w-ZnO:Mg with Mg at 50% of cation sites, (0001) film at 0% biaxial strain, one quasi-random Zn24Mg24O48 cell
functional: r2SCAN+rVV10
remark: this method missed its lab check
optical permittivity perpendicular to c: 3.40
optical permittivity along c: 3.47